Computed values

crystal & symmetry & system & theory & remark & result \\
\hline
SiC & No. 186 & interstitial Cu at the quadruple Shockley stacking fault (4,4) on (0001), 4H polytype, Zhdanov numbers counted towards the Si face, charge +1 & PBEsol on rescaled r2SCAN geometries (VASP) & not checked against measurements; uncertain by about 0.01 eV from the potential step across the fault & E_seg to the most favorable site near the polar fault's center, referenced to the side where the guest is lower in energy (negative = binding) 0.046 eV \\
Ge & No. 227 & interstitial Co at the intrinsic stacking fault on (111), charge +1 & r²SCAN & not checked against measurements & segregation energy at the lowest-energy site in the fault (negative = bound) -0.054 eV \\
HfN & No. 225 & Cl on N's site at the coherent twin boundary through the cations on (111) & r²SCAN & not checked against measurements; the reference site may not be converged & segregation energy at the site closest to the fault plane (negative = bound) -0.171 eV; Δγ per 1% of sites (dilute random solution estimate) 6.1 mJ/m² \\
Au & No. 225 & Fe on Au's site at the top of the slip by 1/6[11-2] on (111) & r²SCAN & not checked against measurements & segregation energy at the site closest to the fault plane (negative = bound) 0.054 eV; E_seg at the most stable site near the fault, negative for binding 0.003 eV; Δγ per 1% of sites (dilute random solution estimate) 1.2 mJ/m² \\
Ta & No. 229 & Zr on Ta's site at the top of the slip by 1/2[1-11] on (110) & RPBE on r2SCAN geometries & not checked against measurements & segregation energy at the site closest to the fault plane (negative = bound) -0.250 eV \\
S in place of one Si atom 0.4 Å below the Sc-terminated ScSi(010) surface & - & axes c < a < b, S relaxes off the site & RPBE on rescaled rev-vdW-DF2 geometries & the same calculation in rev-vdW-DF2 missed its lab check on pure metals; reference state: run without spin, though it may be magnetic & E_seg (vs. equivalent site 5.4 Å deep, negative when this site is preferred) -1.42 eV \\
single Ta_Al defect 2.9 Å beneath the Al-terminated NiAl(100) surface & - & - & rev-vdW-DF2 & this method missed its lab check on pure metals & E_seg (vs. equivalent site 5.7 Å deep, negative when this site is preferred) -0.20 eV \\
Ag & No. 225 & Ti on Ag's site at the top of the slip by 1/6[11-2] on (111) & RPBE on r2SCAN geometries & not checked against measurements & segregation energy at the site closest to the fault plane (negative = bound) 0.036 eV; E_seg at the most stable site near the fault, negative for binding 0.001 eV \\